First-principles data

* gold iodide (AuI) (space group C2/m), two-dimensional (2D) nanosheet, 4 ML: rVV10 ionization energy 4.85 eV
* Cs2S (space group Pnma), (010) surface, 13.2 Å film: r²SCAN ionization energy 2.86 eV
* rubidium yttrium scandium sulfide (Rb2YScS4) (space group P-3m1), (11-20) surface plane, 7.8 Å thick: r²SCAN ionization energy 4.63 eV
* lanthanum arsenide (LaAs2) (space group P2_1/c), (001) surface plane, 15.2 Å thick: PBEsol ionization energy 3.51 eV
* SrGeV2O8 (space group C2/m), (100) surface plane, 8.4 Å thick: MGGAC ionization energy 6.91 eV
* Sn2Ge3SeTe4 (space group R3m), (11-20) surface plane, 8.7 Å thick: PBEsol ionization energy 4.61 eV
* AsP5, neutral phosphorus antisite on the arsenic site in a sheet, 30 atoms per supercell: PBEsol (remark: doubtful) ionization energy 4.87 eV
* magnesium gold bismuth telluride (MgAuBiTe3) (space group P2_1/m), (010) surface plane, 8.8 Å thick: HSE12s ionization energy 5.63 eV
* Tl2HSBr, (100) film, about 12 Å thick (on the ordered crystal's own axes), with K for the outermost Tl: HSE06 ionization energy 5.11 eV
* sodium phosphide (NaP) (space group P2_12_12_1), (001) surface plane, 5.0 Å thick: LDA ionization energy 2.96 eV
* C3N2H4I (space group C2/m), two-dimensional (2D) nanosheet, 1-layer-thick film: HSEsol ionization energy 6.22 eV
* barium lead fluoride (Ba2PbF6) (space group Immm), (001) surface plane, 12.8 Å thick: HISS ionization energy 6.70 eV
* Sr2Zn2GeSn (space group P-6m2), (11-20) surface plane, 8.9 Å thick: HSE12 (remark: doubtful: this k-mesh is coarse for a metal) ionization energy 3.75 eV
* silver thallium iodide (AgTlI2) (space group I4/mcm), (100) surface plane, 8.2 Å thick: PBEsol ionization energy 5.85 eV
* titanium oxide (TiO2), (001)-oriented slab, thickness ≈ 7 Å: LDA ionization energy 6.01 eV
* LaSeCl (space group Pnma), (100) surface, 15.0 Å film: r2SCAN+SOC ionization energy 5.93 eV
* Ga3AlPSb3 (space group P3m1), (11-20) surface, 10.5 Å film: r²SCAN ionization energy 4.96 eV
* Rb2SbF5 (space group Cmcm), (001) surface, 13.6 Å film: r²SCAN ionization energy 6.38 eV
* BeCd3S2Te2 (space group R3m), (11-20) surface plane, 8.4 Å thick: HSE12 ionization energy 6.25 eV
* Hf2VSnS8 (space group P2/m), sheet, 2 layers: HSE06+D3(BJ) ionization energy 6.88 eV
* indium phosphide (InP), (110)-oriented slab, roughly 10 Å in thickness, outermost P sites occupied by As: PBEsol ionization energy 4.94 eV
* CaLaPTe (space group R3m), (11-20) surface plane, 19.5 Å thick: HSE12 ionization energy 4.44 eV
* HgGeS (space group P3m1), (11-20) surface, 8.9 Å film: r²SCAN ionization energy 5.23 eV
* bismuth niobium oxide (BiNbO4) (space group C2/c), (010) surface plane, 11.2 Å thick: HSE06 ionization energy 8.17 eV
* Pb5Se2Te3 (space group I4/mmm), (100) surface plane, 8.9 Å thick: mBEEF ionization energy 4.96 eV
* LiSbF6 (space group R-3), (10-10) surface plane, 4.5 Å thick: PBEsol ionization energy 7.78 eV
* PbSbO2I, (110) film, about 11 Å thick (on the ordered crystal's own axes), with Cl for the outermost I: rMS-RPBEl ionization energy 5.63 eV
* RbPtO6I (space group P312), (11-20) surface plane, 10.4 Å thick: vdW-DF2 ionization energy 6.10 eV
* potassium lithium fluoride (KLi2F3) (space group I4/mmm), (100) surface plane, 9.4 Å thick: N12-SX ionization energy 8.50 eV
* LaSeO3F (space group P2_1/m), (010) surface plane, 11.1 Å thick: PBEsol (remark: doubtful: the cells may differ in a second way, such as a distortion that only some of them made, so their differences needn't come from the stated change) ionization energy 6.49 eV
* Al4P2AsSb (space group P3m1), (11-20) surface plane, 4.0 Å thick: BEEF-vdW ionization energy 5.82 eV
* magnesium indium selenide (MgIn2Se4) (space group I-42m), (101) surface plane, 20.7 Å thick: HSE12 ionization energy 6.70 eV